First-principles data

Q: What does PET-OMAD-S+D3(BJ) (machine-learned potential) give for TiSnPt2S8 in C2/m (remark: without LO-TO splitting)?
A: The highest Γ-point phonon frequency is 355 1/cm.

Task: estimate the r2SCAN result for Cu2Ba2AsSbF2 in P4mm.
Answer: DOS within ~0.2 eV of EF 0.346 states/eV per atom

Q: What does BEEF-vdW give for triuranium octoxide (U3O8) in Cmmm (Cmmm symmetry prior to relaxation)?
A: The net spin moment is 0.18 Bohr magnetons per atom.

Task: estimate the r2SCAN result for RhLa2CaO6 in R-3 ((0001)-plane biaxial strain: -2.25%, cell clamped out of plane) (remark: doubtful).
Answer: ΔE vs. the undeformed cell 15.01 meV per atom

Task: estimate the PBEsol result for Nb2RuAg3 in P63/mmc.
Answer: average volume per atom 16.8 Å3/atom

Q: What does LDA give for W5Ta3 in R32?
A: The DOS within ~0.2 eV of EF is 0.758 states/eV per atom.

Task: estimate the SevenNet-l3i5 (machine-learned potential) result for La3Mg4Sc in P4/mmm.
Answer: bulk modulus K 38 GPa

Task: estimate the r²SCAN+rVV10 result for PtNi3S6 in R32.
Answer: DOS within ~0.4 eV of EF 0.554 states/eV per atom and energy difference ΔE with respect to the R3 ordered configuration 5.100 meV per atom